Compound; Space group; System; Theory; Result
bilayer Ruddlesden-Popper Sr3Mo2O7; -; neutral O-site vacancy; r2SCAN; total magnetic moment change ΔM upon vacancy formation 0.02 μB
In2AsTe; P4/mmm; -; r2SCAN; net magnetic moment μ 0.00 μB per atom
corundum-type Ti2O3; R-3c; (01-12) surface plane; RPBE; ΔE_H (RPBE) 0.071 eV
MgNi4O6; Cmcm; (001) surface; r2SCAN; specific surface energy 1.33 J/m^2